Calculated properties

- monoclinic HfO$_{2}$, complex of oxygen-site carbon and hafnium-site calcium: HSE06 binding energy of the complex (C$_{\mathrm{O}}$ (q = +4) + Ca$_{\mathrm{Hf}}$ (q = -2) -> (C$_{\mathrm{O}}$–Ca$_{\mathrm{Hf}}$) (q = +2), positive means attraction) 2.56 eV, binding energy of the complex (C$_{\mathrm{O}}$ (q = +2) + Ca$_{\mathrm{Hf}}$ (q = -2) -> (C$_{\mathrm{O}}$–Ca$_{\mathrm{Hf}}$) (q = 0), positive means attraction) 1.68 eV, binding energy of the complex (C$_{\mathrm{O}}$ (q = +1) + Ca$_{\mathrm{Hf}}$ (q = -2) -> (C$_{\mathrm{O}}$–Ca$_{\mathrm{Hf}}$) (q = -1), positive means attraction) 1.02 eV, binding energy of the complex (C$_{\mathrm{O}}$ (q = -1) + Ca$_{\mathrm{Hf}}$ (q = -2) -> (C$_{\mathrm{O}}$–Ca$_{\mathrm{Hf}}$) (q = -3), positive means attraction) -0.54 eV, binding energy of the complex (C$_{\mathrm{O}}$ (q = -2) + Ca$_{\mathrm{Hf}}$ (q = -2) -> (C$_{\mathrm{O}}$–Ca$_{\mathrm{Hf}}$) (q = -4), positive means attraction) -1.66 eV
- HfZrO$_{4}$ (Pc, monoclinic), complex of oxygen-site fluorine and hafnium-site tantalum, an ordered alloy: HSE06 binding energy of the complex (F$_{\mathrm{O}}$ (q = +1) + Ta$_{\mathrm{Hf}}$ (q = +1) -> (F$_{\mathrm{O}}$–Ta$_{\mathrm{Hf}}$) (q = +2), positive means attraction) -0.25 eV, binding energy of the complex (F$_{\mathrm{O}}$ (q = +1) + Ta$_{\mathrm{Hf}}$ (q = 0) -> (F$_{\mathrm{O}}$–Ta$_{\mathrm{Hf}}$) (q = +1), positive means attraction) -0.04 eV
- monoclinic ZrO2 (P21/c), F on O's site next to Mg on Zr's site: r2SCAN binding energy of the complex (F$_{\mathrm{O}}$ (q = +1) + Mg$_{\mathrm{Zr}}$ (q = -2) -> (F$_{\mathrm{O}}$–Mg$_{\mathrm{Zr}}$) (q = -1), positive means attraction) 0.88 eV
- alpha-quartz SiO2 (P3221), Hf on Si's site next to interstitial K: HSE06 (remark: the host may rearrange around Hf_Si–K_i(-1); the host may rearrange around K_i(-1)) binding energy of the complex (Hf$_{\mathrm{Si}}$ (q = 0) + K$_{\mathrm{i}}$ (q = -1) -> (Hf$_{\mathrm{Si}}$–K$_{\mathrm{i}}$) (q = -1), positive means attraction) 0.72 eV
- wurtzite GaN (P63mc), Mn on Ga's site next to Sc on Ga's site: HSE06 binding energy of the complex (Fermi level at the valence band maximum, positive means attraction) 0.14 eV, binding energy of the complex (Fermi level in the middle of the gap, positive means attraction) 0.13 eV, binding energy of the complex (Fermi level at the conduction band minimum, positive means attraction) 0.06 eV, binding energy of the complex (neutral pair from neutral constituents, positive means attraction) 0.13 eV
- α-Al$_{2}$O$_{3}$ (R$\bar{3}$c, rhombohedral), complex of aluminum-site magnesium and a vacant oxygen site: PBE0 binding energy of the complex (Mg$_{\mathrm{Al}}$ (q = -1) + Vac$_{\mathrm{O}}$ (q = +2) -> (Mg$_{\mathrm{Al}}$–Vac$_{\mathrm{O}}$) (q = +1), positive means attraction) 1.24 eV, binding energy of the complex (Mg$_{\mathrm{Al}}$ (q = -1) + Vac$_{\mathrm{O}}$ (q = +1) -> (Mg$_{\mathrm{Al}}$–Vac$_{\mathrm{O}}$) (q = 0), positive means attraction) 0.79 eV, binding energy of the complex (Mg$_{\mathrm{Al}}$ (q = -1) + Vac$_{\mathrm{O}}$ (q = 0) -> (Mg$_{\mathrm{Al}}$–Vac$_{\mathrm{O}}$) (q = -1), positive means attraction) 0.19 eV
- β-Ga$_{2}$O$_{3}$ (C2/m, monoclinic), complex of gallium-site beryllium and oxygen-site carbon: PBE0 (remark: the host may rearrange around C_O(+2)) binding energy of the complex (Be$_{\mathrm{Ga}}$ (q = -1) + C$_{\mathrm{O}}$ (q = +2) -> (Be$_{\mathrm{Ga}}$–C$_{\mathrm{O}}$) (q = +1), positive means attraction) 1.08 eV
- hafnon (HfSiO$_{4}$), complex of silicon-site boron and hafnium-site yttrium: HSE06 binding energy of the complex (B$_{\mathrm{Si}}$ (q = +1) + Y$_{\mathrm{Hf}}$ (q = -1) -> (B$_{\mathrm{Si}}$–Y$_{\mathrm{Hf}}$) (q = 0), positive means attraction) 1.17 eV, binding energy of the complex (B$_{\mathrm{Si}}$ (q = 0) + Y$_{\mathrm{Hf}}$ (q = -1) -> (B$_{\mathrm{Si}}$–Y$_{\mathrm{Hf}}$) (q = -1), positive means attraction) 0.27 eV, binding energy of the complex (B$_{\mathrm{Si}}$ (q = -1) + Y$_{\mathrm{Hf}}$ (q = -1) -> (B$_{\mathrm{Si}}$–Y$_{\mathrm{Hf}}$) (q = -2), positive means attraction) -0.19 eV